Calculated properties

rSCAN run on GeCrTe3, 2D form, biaxially strained in plane by +1.6% finished: net magnetization = 0.60 Bohr magnetons per atom
PBEsol run on TaCrC2 (R-3m), FM finished: net magnetization = 0.40 Bohr magnetons per atom